## interstitial B near the interface of Si4O5N2 on Si(001), 0.5 Å into the amorphous Si4O5N2 from interface 2, bonded to 1 O + 2 Si at charge +1, bonded to 1 N + 1 O + 1 Si at charge -1
HSE results
remark: one site in one model; a metastable level; includes a wider rearrangement of the stack; this method missed its lab check; includes rebonding
vertical level above valence band of Si (charge -1 to 0): 0.01 eV
relaxation energy after the vertical transition (charge -1 to 0): 0.94 eV
mass-weighted displacement ΔQ between the charge states (0/-1): 5.8 amu^½ Å

## H interstitial near the Si(111) interface with SiO$_2$, interface 2, 9.0 Å deep in Si, 2 bonded Si neighbours when charged +1, 1 when charged -1
HSE results
remark: one site in one model; a metastable level; this method missed its lab check; includes rebonding
vertical level above valence band of Si (charge -1 to 0): 0.33 eV
relaxation energy after the vertical transition (charge -1 to 0): 0.36 eV
mass-weighted displacement ΔQ between the charge states (0/-1): 5.4 amu^½ Å

## Si vacancy near the Al$_2$O$_3$/Si(001) interface, 0.4 Å into the Si from interface 2, the lower (001) face of Si against Al2O3, at a site bonded to 2 O + 2 Si
HSE results
remark: one site in one model; includes a wider rearrangement of the stack; not converged with the cell's size; this method missed its lab check; includes rebonding
vertical level above valence band of Si (charge -2 to -1): 0.67 eV
relaxation energy after the vertical transition (charge -2 to -1): 0.22 eV
mass-weighted displacement ΔQ between the charge states (-1/-2): 7.7 amu^½ Å

## O vacancy near the interface of Al$_2$O$_3$/SiO$_2$ on Si(001), 2.6 Å into amorphous SiO$_2$ from interface 4, the lower (001) face of Si against SiO$_2$, site bonded to 2 Si
HSE results
remark: one site in one model; a metastable level; the defect moves or rebonds away from this site; this method missed its lab check
vertical level above valence band of Si (charge +2 to +1): 0.78 eV
relaxation energy after the vertical transition (charge +2 to +1): 0.35 eV
mass-weighted displacement ΔQ between the charge states (+2/+1): 3.4 amu^½ Å